DFT results

* Fe(SeO3)2 (P2_1/c, No. 14): r2SCAN+U shifted to the HSE06 gap index of refraction at 589 nm for light polarized 21° from the c-axis 1.71, refractive index at 589 nm for light polarized along b 2.24, refractive index n at 13° from [100] (λ = 589 nm) 2.84
* YIrBi (P-62m): r²SCAN principal component of the electric field gradient at the yttrium site -3.61 ×10²¹ V/m², asymmetry parameter of the electric field gradient at Y 0.76, principal component of the electric field gradient at the bismuth site 17.6 ×10²¹ V/m², asymmetry parameter of the electric field gradient at Bi 0.85, absolute value of the nuclear quadrupole coupling constant of bismuth 179 MHz, highest ν_NQR(Bi) 28.0 MHz
* LiCrHfS4 (Imma, No. 74): r²SCAN E_f -1.51 eV/atom
* Cs2CdCr4O14·2H2O (P-1, No. 2): r²SCAN oxygen 2p occupation number per atom 4.7, O 2p-band center vs. VBM (occupied states) -2.09 eV, hydrogen 1s occupation number per atom 0.3, H 1s-band center vs. VBM (occupied states) -6.48 eV
* Y3Pd2Al7 (R-3m, No. 166): r²SCAN yttrium 4d occupation number per atom 2.1, occupied Y 4d band center relative to the Fermi level -1.90 eV, palladium 4d occupation number per atom 9.3, occupied Pd 4d band center relative to the Fermi level -3.73 eV, aluminum 3p occupation number per atom 2.3, occupied Al 3p band center relative to the Fermi level -3.13 eV
* Ba2CuIn4Ga3 (P-4m2, No. 115): r²SCAN real part ε1 of the complex permittivity for 633 nm light -5.2, imaginary relative permittivity (2nk) at 633 nm 24
* LiAc4PtO8 (Cmmm, No. 65): r²SCAN average spin moment per Pt atom including induced moments 1 μ_B
* BaBiO2Cl (Cmcm): r²SCAN me* (DOS) 2.0 m₀, effective conduction band density of states (300 K) 7e+19 cm⁻³, energy difference between the first and second conduction bands 0.50 eV, hole effective mass mp* 2.8 m₀, hole DOS effective mass 5.8 m₀, effective DOS Nv (T = 300 K) 3.5e+20 cm⁻³
* Cu3Si (Pm-3n, No. 223): r²SCAN plasma frequency 5.22 eV, rms electron group velocity at EF 5.97 ×10⁵ m/s, product of electrical resistivity ρ and carrier mean free path λ 12.5 ×10⁻¹⁶ Ω m²
* SrFeTa2N4 (Cmcm): r²SCAN DOS(EF) (with SOC) 0.13 per eV per atom
* ScTiIrO6 (P-31c, No. 163): r²SCAN scandium 3d occupation number per atom 1.1, Sc 3d-band center vs. VBM (occupied states) -4.23 eV, titanium 3d occupation number per atom 1.9, Ti 3d-band center vs. VBM (occupied states) -4.62 eV, iridium 5d occupation number per atom 6.4, Ir 5d-band center vs. VBM (occupied states) -4.50 eV
* MnB2O4 (C2/c, No. 15): r2SCAN+U bulk modulus 155 GPa
* La4RhGe (C2/c): r²SCAN hyperbolic bandwidth 0.00 eV, absorptive part ε2 of the interband dielectric function averaged from 800 to 2500 nm 40
* K2CoBr2Cl4 (C2/m, No. 12): r2SCAN+U+rVV10 absolute value of the nuclear quadrupole coupling constant of cobalt 119 MHz, highest ν_NQR(Co) 25.5 MHz, principal component of the electric field gradient at the bromine site 43.4 ×10²¹ V/m², asymmetry parameter of the electric field gradient at Br 0.04, absolute value of the nuclear quadrupole coupling constant of bromine 324 MHz, highest ν_NQR(Br) 162 MHz
* C8H2Cu2N12O (C2/c, No. 15): r2SCAN+rVV10 minimum oxygen–hydrogen bond distance d_min 0.97 Å, minimum carbon–nitrogen bond distance d_min 1.16 Å, minimum copper–nitrogen bond distance d_min 1.94 Å
* SrSn2 (R-3m, No. 166): r²SCAN reflectivity at 450 nm 55 %, reflectivity at 550 nm 52 %, reflectivity at 633 nm 49 %, reflectivity at 650 nm 48 %
* VRhP (Pnma, No. 62): r²SCAN elastic stiffness C11 297 GPa, elastic stiffness C12 138 GPa, elastic stiffness C13 127 GPa, elastic stiffness C22 330 GPa, elastic stiffness C23 135 GPa, elastic stiffness C33 396 GPa
* AgAu5Si (P4/mmm, No. 123): r²SCAN reflectivity at 450 nm 56 %, reflectivity at 550 nm 73 %, reflectivity at 633 nm 79 %, reflectivity at 650 nm 79 %
* FeAsP (Pmn2_1, No. 31): HSE theoretical VBM–CBM gap 1.36 eV
* RbCoO2 (I-42d, No. 122): r2SCAN+U shifted to the HSE06 gap refractive index extrapolated to infinite wavelength 1.99, optical dielectric constant 3.96, 589 nm refractive index 2.11, birefringence Δn at long wavelengths 0.067, double refraction for 589 nm light 0.056, Vd 8.7
* Ag2In2GeSe6 (Cc, No. 9): r2SCAN+rVV10 average volume of silver atoms by Bader partitioning 22.7 Å^3, average volume of indium atoms by Bader partitioning 20.1 Å^3, average volume of germanium atoms by Bader partitioning 14.5 Å^3, average volume of selenium atoms by Bader partitioning 31.1 Å^3
* Ca2Ni2Ge (Fdd2, No. 43): r²SCAN g(EF) 0.37 per eV per atom
* C5H6FN3O3 (P21/m): HSE theoretical VBM–CBM gap 4.42 eV
* Al2BiSb (I-42d): r2SCAN+rVV10 shifted to the HSE06 gap theoretical absorption onset relative to the band gap 0.07 eV, direct optical absorption onset E_onset at 10 μm⁻¹ 2.25 eV, direct optical absorption coefficient α at λ = 589 nm 5.5 per μm, ideal solar conversion efficiency of a 0.5 micron thick PV cell without phonon-assisted absorption 29.5 %
* Pd7InP2 (I4/mmm, No. 139): r²SCAN E_f -0.55 eV/atom
* NiGeAsO6 (P-31c, No. 163): r2SCAN+U saturation magnetisation μ_0M_s 0.40 T, spin polarization at the Fermi level -100 %
* Ca2MnSb2 (Cmc2_1, No. 36): r2SCAN+rVV10 electron effective mass along a 0.22 m₀, electron m* (∥ b) 0.81 m₀, me*[001] 0.95 m₀
* Zr2Ni2Sn (P4/mbm, No. 127): r²SCAN elastic stiffness C11 233 GPa, elastic stiffness C12 100 GPa, elastic stiffness C13 110 GPa, elastic stiffness C33 206 GPa, elastic stiffness C44 73.9 GPa, elastic stiffness C66 74.0 GPa
* Cd3In2S6 (R3, No. 146): r2SCAN+rVV10 valence-band separation Ev1 − Ev2 0.00 eV
* C10H20MgO12 (P-1, No. 2): r2SCAN+rVV10 shifted to the HSE06 gap refractive index extrapolated to infinite wavelength 1.64, optical dielectric constant 2.68, 589 nm refractive index 1.66, birefringence Δn at long wavelengths 0.226, double refraction for 589 nm light 0.250, Vd 32
* fcc RhH: r²SCAN theoretical VBM–CBM gap 0.00 eV
* Au2Al2Bi (I4/mmm, No. 139): r²SCAN orbital-resolved DOS at EF for Au 5d (eV⁻¹ per Au atom) 0.080, orbital-resolved DOS at EF for Al 3p (eV⁻¹ per Al atom) 0.25, orbital-resolved DOS at EF for Bi 6s (eV⁻¹ per Bi atom) 0.022, orbital-resolved DOS at EF for Bi 6p (eV⁻¹ per Bi atom) 0.40